Compound & Case & Theory & Remark & Core-level Zn 2p binding-energy shift (relative to its element's mean in the defect-free film) [eV] \\
\hline
amorphous-phase InGaZnO4 & Zn atom (with a share of the trapped electrons; neighbours O at 2.08, 2.15, 2.22 and 2.23 Å; nearest metal In at 2.56 Å; 4.61 Å from the defect) at interstitial H (charge -1; as a hydroxyl; nearest metals Ga at 2.3 Å, In at 2.4 Å, Ga at 2.4 Å, Ga at 2.6 Å and In at 3.0 Å) & LAK ΔSCF on r2SCAN geometries & not checked against measurements; a learned potential made the glass; metals trap two of the electrons, and in HSE06 such forms are almost never as stable as charge +1; includes a lasting rearrangement of the glass; without the cell's charged background, about 0.2 eV higher per unit of positive charge & 0.08 \\